| Crystal | Symmetry | System | Theory | Remark | Isotropic ¹⁷⁷Hf hyperfine coupling a [MHz] | Axial ¹⁷⁷Hf hyperfine coupling b (A∥ = a + 2b) [MHz] |
|---|---|---|---|---|---|---|
| monoclinic HfO2 | P21/c | defect pair of F substituting for O and the H interstitial, charge +1, spin 1/2, on the O site with 3 Hf at a mean 2.08 Å, about C1 symmetry, nucleus: Hf with 7 O at 2.10 to 2.23 Å and 1 H at 2.34 Å, with the most spin | PBEsol on HSE06 geometries | hardly checked against measurements for such a metal; this charge is never the stable one; the orbital term is left out, and may be large; the isotropic part lacks core polarization | 7.64 | 6.41 |